Calculated properties

When Ga5NP4 (No. 44) is calculated with PET-MAD-S 1.6 (machine-learned potential), the compression modulus is 92 GPa.
When YPtGe3 (I4mm) is calculated with DFT (PBEsol), the volume is 19 Å³ per atom.
We ran TM on HfPtCuSi2 (I-4m2) and found that its electronic DOS in a window of about ±0.2 eV centered on the Fermi energy is 0.248 states/eV per atom.
When CaCuF6 (No. 148) ((0001) in-plane biaxial strain of -0.8%) is calculated with HSE06 hybrid DFT (remark: doubtful: the run may have ended in a false, metastable or unconverged electronic or spin state), the spin polarization near the Fermi level is 100 % and the max. atomic spin moment ms is 0.866 Bohr magnetons.